* orthorhombic Pb2MgGeSe3S (Pmm2, No. 25): HSE06 average distance from Se to its 6 nearest neighbors 2.950 Å
* monoclinic PbSn5Se5S (Cm, No. 8): PBEsol average distance from Se to its 6 nearest neighbors 2.982 Å, average distance from S to its 6 nearest neighbors 2.912 Å
* monoclinic Sc4P2SeS (C2/c, No. 15): r2SCAN average distance from Se to its 6 nearest neighbors 2.760 Å, average distance from S to its 6 nearest neighbors 2.685 Å
* monoclinic Li2MgZrSeS3 (Pm, No. 6): PBEsol average distance from Se to its 6 nearest neighbors 2.666 Å, average distance from S to its 6 nearest neighbors 2.608 Å
* monoclinic V5Se3S (Cm, No. 8): r2SCAN average distance from Se to its 6 nearest neighbors 2.518 Å, average distance from S to its 6 nearest neighbors 2.410 Å
* monoclinic Ag4TeSeS4 (Cm, No. 8): r2SCAN average distance from Se to its 6 nearest neighbors 2.762 Å, average distance from S to its 6 nearest neighbors 2.704 Å
* orthorhombic Pb4Mg2Ge2SeS7 (Fmm2, No. 42): HSE06 average distance from Se to its 6 nearest neighbors 2.869 Å
* monoclinic Sc6As2Se3S (C2, No. 5): r2SCAN average distance from Se to its 6 nearest neighbors 2.762 Å, average distance from S to its 6 nearest neighbors 2.639 Å
* monoclinic MgPb7SeS7 (Cm, No. 8): r2SCAN average distance from Se to its 6 nearest neighbors 2.985 Å, average distance from S to its 6 nearest neighbors 2.964 Å
* Ca2LaInSe3S (Pm): r2SCAN average distance from Se to its 6 nearest neighbors 3.046 Å, average distance from S to its 6 nearest neighbors 2.997 Å
* monoclinic Li2MgZrSe3S (Pm, No. 6): PBEsol average distance from Se to its 6 nearest neighbors 2.705 Å, average distance from S to its 6 nearest neighbors 2.626 Å
* monoclinic NaLa2TlSe2S2 (P2/m, No. 10): PBEsol average distance from Se to its 6 nearest neighbors 3.055 Å, average distance from S to its 6 nearest neighbors 3.063 Å
* monoclinic La4PdPSe2 (P2/m, No. 10): r2SCAN average distance from Se to its 6 nearest neighbors 3.097 Å
* monoclinic La2YIn3Se6 (C2/m, No. 12): HSE06 average distance from Se to its 6 nearest neighbors 3.151 Å
* orthorhombic Y8P4Te3Se (Imm2, No. 44): r2SCAN average distance from Se to its 6 nearest neighbors 3.038 Å
* Hf2TeSe (Pc): r2SCAN average distance from Se to its 6 nearest neighbors 2.789 Å, average distance from Te to its 6 nearest neighbors 2.821 Å
* Pb4Cd2TeSe5 (C2): r2SCAN average distance from Se to its 6 nearest neighbors 3.032 Å, average distance from Te to its 6 nearest neighbors 3.143 Å
* monoclinic PbCdSn2Se3S (Cm, No. 8): PBEsol average distance from Se to its 6 nearest neighbors 2.954 Å, average distance from S to its 6 nearest neighbors 2.895 Å
* monoclinic Pb8Cd2SeS5Te4 (Cm, No. 8): HSE06 average distance from Se to its 6 nearest neighbors 3.006 Å, average distance from S to its 6 nearest neighbors 2.981 Å
* monoclinic Y4N2SSe2 (C2/m, No. 12): r2SCAN average distance from Se to its 6 nearest neighbors 3.057 Å
* Y5AgSe2S2 (C2/m): r2SCAN average distance from Se to its 6 nearest neighbors 2.894 Å, average distance from S to its 6 nearest neighbors 2.796 Å
* monoclinic Li2MgZrSe4 (P2/m, No. 10): PBEsol average distance from Se to its 6 nearest neighbors 2.715 Å
* Pb4Cd2Te5Se (C2/m): r2SCAN average distance from Se to its 6 nearest neighbors 3.089 Å, average distance from Te to its 6 nearest neighbors 3.189 Å
* Sc8P2TeSeS4 (C2/m): r2SCAN average distance from Se to its 6 nearest neighbors 2.585 Å, average distance from Te to its 6 nearest neighbors 2.798 Å
* monoclinic Sc3As2Se (C2/c, No. 15): r2SCAN average distance from Se to its 6 nearest neighbors 2.778 Å
* monoclinic Cd5SSe4 (C2/m, No. 12): r2SCAN average distance from Se to its 6 nearest neighbors 2.840 Å
* Pb2Sn2Se2STe (Pmm2): r2SCAN average distance from Se to its 6 nearest neighbors 3.083 Å